compound, symmetry, case, method, remark, result
hexagonal Ti₄C₂GeSn, "P-6m2, #187", -, PBEsol, without LO-TO splitting, top zone-centre optical mode 636 cm^-1
tetragonal Ga₂Ni₄Sr, "I4/mcm, #140", -, r2SCAN+rVV10, -, N(E) within ~0.4 eV of EF 0.772 states/eV per atom
(100) tetragonal InLa₄Te₃ surface, "I4/mmm, #139", thickness t = 6.4 Å, r2SCAN, -, N(E) within ~0.2 eV of EF 0.529 states/eV per atom
tetragonal Rh₂IrHf, "P4/mmm, #123", -, r2SCAN, -, length of lattice vector a 3.924 Å; c-axis lattice parameter 3.926 Å